First-principles data

We ran RPBE on Ir diffusion along the (10-11)[1-210] symmetric tilt grain boundary in hcp Ru (remark: the same calculation in r2SCAN missed its lab check) and found that its energy of Ir in the substitutional position above its ground-state configuration there is 0.00 eV and its energy of the Ir_Ru–v_Ru pair above the most favourable Ir configuration there is 1.79 eV.